Computed values

| crystal | system | theory | remark | result |
|---|---|---|---|---|
| amorphous oxide of In and Ga in the atomic ratio 2:1 | In atom (bonded to 5 O and 1 H; to 6 O without the defect; 2.18 Å from the defect) at an O vacancy holding one H (charge +1; as H on metal; the missing O was bonded to 3 In and 1 Ga; nearest metals In at 2.2 Å, In at 2.2 Å, In at 2.2 Å, Ga at 2.3 Å and Ga at 4.0 Å) | r2SCAN | such values missed their lab check, which had only other elements; a learned potential made the glass | nuclear quadrupole interaction constant C_Q(¹¹⁵In) -342 MHz; electric-field-gradient (EFG) asymmetry η 0.23 |
| amorphous In-Ga-Zn oxide (In:Ga:Zn = 3:1:1) | In atom (bonded to 5 O at 2.06 to 2.23 Å), defect-free, quenched sample 8 | HSE06 on r2SCAN geometries | such values missed their lab check, which had only other elements; a learned potential made the glass | nuclear quadrupole interaction constant C_Q(¹¹⁵In) 239 MHz |
| a-In–Ga–Zn–O with cation ratio In:Ga:Zn = 10:1:1 | In atom (bonded to 5 O; to 6 O without the defect; 2.66 Å from the defect) at interstitial H (charge +1; as a hydroxyl; nearest metals In at 2.7 Å, In at 2.7 Å, In at 2.9 Å, Zn at 3.1 Å and In at 3.1 Å) | HSE06 on r2SCAN geometries | such values missed their lab check, which had only other elements; a learned potential made the glass | nuclear quadrupole interaction constant C_Q(¹¹⁵In) 249 MHz |
| amorphous In-Zn oxide (In:Zn = 2:1) | In atom (bonded to 5 O; 3.45 Å from the defect) at an O vacancy (charge 0; the missing O was bonded to 3 In; nearest metals In at 1.7 Å, In at 2.1 Å, In at 3.4 Å, In at 3.6 Å and In at 3.8 Å) | r2SCAN | such values missed their lab check, which had only other elements; a learned potential made the glass; it may ionize in a larger cell | nuclear quadrupole interaction constant C_Q(¹¹⁵In) 104 MHz; electric-field-gradient (EFG) asymmetry η 0.28 |
| amorphous oxide of In and Zn in the atomic ratio 5:1 | In atom (bonded to 6 O; 2.16 Å from the defect) at an O vacancy with one H 4.1 Å away (charge +1; as H on metal; the missing O was bonded to 4 In; the metals nearest to the vacant site are In at 2.2 Å, In at 2.3 Å, In at 2.5 Å, In at 2.7 Å and Zn at 2.9 Å) | HSE06 on r2SCAN geometries | such values missed their lab check, which had only other elements; a learned potential made the glass | nuclear quadrupole interaction constant C_Q(¹¹⁵In) -331 MHz |
| amorphous In-Ga oxide (In:Ga = 1:1) | In atom (with a share of the trapped electrons; neighbours O at 2.07, 2.09, 2.18 and 2.40 Å; nearest metal In at 2.66 Å; 2.68 Å from the defect) at interstitial H (charge -1; as a hydroxyl; nearest metals Ga at 2.3 Å, Ga at 2.6 Å, In at 2.6 Å, Ga at 2.6 Å and In at 2.7 Å) | LAK on r2SCAN geometries | such values missed their lab check, which had only other elements; a learned potential made the glass; metals trap two of the electrons, and in HSE06 such forms are almost never as stable as charge +1; includes a lasting rearrangement of the glass | nuclear quadrupole interaction constant C_Q(¹¹⁵In) -331 MHz; electric-field-gradient (EFG) asymmetry η 0.58 |
| amorphous In-Ga-Zn oxide (In:Ga:Zn = 2:3:1) | In atom (bonded to 6 O; 3.77 Å from the defect) at interstitial H (charge +1; as a hydroxyl; nearest metals Ga at 2.4 Å, Ga at 2.7 Å, Ga at 2.7 Å, Ga at 3.4 Å and In at 3.5 Å) | LAK on r2SCAN geometries | such values missed their lab check, which had only other elements; a learned potential made the glass | nuclear quadrupole interaction constant C_Q(¹¹⁵In) -298 MHz |
| In2O3 in the amorphous phase | In atom (bonded to 5 O; 3.99 Å from the defect) at an O vacancy (charge 0; the missing O was bonded to 4 In; nearest metals In at 1.7 Å, In at 2.2 Å, In at 2.3 Å, In at 2.6 Å and In at 3.8 Å) | r2SCAN | such values missed their lab check, which had only other elements; a learned potential made the glass; it may ionize in a larger cell; includes a lasting rearrangement of the glass | nuclear quadrupole interaction constant C_Q(¹¹⁵In) -175 MHz; electric-field-gradient (EFG) asymmetry η 0.66 |
| amorphous oxide of In and Ga in the atomic ratio 3:1 | In atom (bonded to 5 O; 3.96 Å from the defect) at an O vacancy (charge +2; the missing O was bonded to 3 In and 1 Ga; nearest metals In at 1.9 Å, In at 2.2 Å, Ga at 2.4 Å, In at 2.6 Å and In at 3.3 Å) | HSE06 on r2SCAN geometries | such values missed their lab check, which had only other elements; a learned potential made the glass | nuclear quadrupole interaction constant C_Q(¹¹⁵In) 202 MHz |
| a-In–Ga–Zn–O with cation ratio In:Ga:Zn = 3:2:1 | In atom (bonded to 6 O; 3.79 Å from the defect) at interstitial H (charge +1; as a hydroxyl; nearest metals Ga at 2.5 Å, In at 2.6 Å, In at 2.7 Å, In at 2.8 Å and In at 2.8 Å) | HSE06 on r2SCAN geometries | such values missed their lab check, which had only other elements; a learned potential made the glass | nuclear quadrupole interaction constant C_Q(¹¹⁵In) 179 MHz |
| a-In–Ga–Zn–O with cation ratio In:Ga:Zn = 4:1:1 | In atom (bonded to 6 O; to 5 O without the defect; 3.00 Å from the defect) at an O vacancy (charge +2; the missing O was bonded to 3 In; nearest metals In at 2.3 Å, In at 2.5 Å, In at 2.8 Å, In at 3.0 Å and In at 3.1 Å) | HSE06 on r2SCAN geometries | such values missed their lab check, which had only other elements; a learned potential made the glass | nuclear quadrupole interaction constant C_Q(¹¹⁵In) 318 MHz |
| amorphous In-Ga-Zn oxide (In:Ga:Zn = 2:1:3) | In atom (bonded to 6 O; 3.58 Å from the defect) at an O vacancy (charge 0; the missing O was bonded to 3 In and 1 Zn; nearest metals In at 1.7 Å, Zn at 1.9 Å, In at 2.5 Å, In at 2.6 Å and In at 3.2 Å) | r2SCAN | such values missed their lab check, which had only other elements; a learned potential made the glass; includes a lasting rearrangement of the glass | nuclear quadrupole interaction constant C_Q(¹¹⁵In) -148 MHz; electric-field-gradient (EFG) asymmetry η 0.80 |
| amorphous oxide of In and Zn in the atomic ratio 1:1 | In atom (bonded to 6 O; 2.33 Å from the defect) at an O vacancy (charge +2; the missing O was bonded to 4 In; nearest metals In at 2.2 Å, In at 2.3 Å, In at 2.4 Å, In at 2.8 Å and Zn at 3.2 Å) | r2SCAN | such values missed their lab check, which had only other elements; a learned potential made the glass | nuclear quadrupole interaction constant C_Q(¹¹⁵In) -210 MHz; electric-field-gradient (EFG) asymmetry η 0.69 |
| amorphous oxide of In and Ga in the atomic ratio 1:5 | In atom (bonded to 4 O at 2.01 to 2.14 Å), defect-free, quenched sample 7 | HSE06 on r2SCAN geometries | such values missed their lab check, which had only other elements; a learned potential made the glass | nuclear quadrupole interaction constant C_Q(¹¹⁵In) -352 MHz |
| amorphous In-Zn oxide (In:Zn = 1:2) | In atom (bonded to 6 O at 2.12 to 2.33 Å), defect-free, quenched sample 7 | HSE06 on r2SCAN geometries | such values missed their lab check, which had only other elements; a learned potential made the glass | nuclear quadrupole interaction constant C_Q(¹¹⁵In) -136 MHz |
| a-In–Ga–Zn–O with cation ratio In:Ga:Zn = 2:1:2 | In atom (bonded to 4 O at 2.04 to 2.10 Å), defect-free, quenched sample 5 | r2SCAN | such values missed their lab check, which had only other elements; a learned potential made the glass; the sign means little, as η is near 1 | nuclear quadrupole interaction constant C_Q(¹¹⁵In) -157 MHz; electric-field-gradient (EFG) asymmetry η 0.90 |